Computed values

SnReS2Se2 in P3m1 by LDA (remark: doubtful: it includes the strain energy of another functional's geometry) -> formation energy -0.17 eV per atom
monoclinic Lu1 O4 Ta1 in P21 by AM05 (remark: doubtful: it includes the strain energy of another functional's geometry) -> formation energy -3.22 eV per atom